Calculated properties

We ran r²SCAN on HgZn3SSe3 in Cm (-1.2% biaxial strain in the (001) plane) and found that its atomic volume is 23.2 Å3/atom.
When Mo3RuIrPt in Amm2 (at p = 16 GPa) is calculated with GGA-PBEsol, the atomic volume is 13.9 Å3/atom.
We ran HSE06+D3 on CFN in Imm2 (at p = 3 GPa) and found that its atomic volume is 13.5 Å3/atom.
We ran r2SCAN+D3(BJ) on CaCuO2 in Cmmm and found that its atomic volume is 11.5 Å3/atom.